Calculations on the reaction MoF* → Mo* + F* on Mo(110) with rev-vdW-DF2 yield a Mo-F distance in the transition state (breaking bond) of 2.80 Å, a magnitude of the transition state's imaginary frequency (rigid slab) of 132 cm-1, a net Bader charge on the adsorbate in the transition state of -0.66 e and a zero-point correction to the forward barrier of -0.02 eV.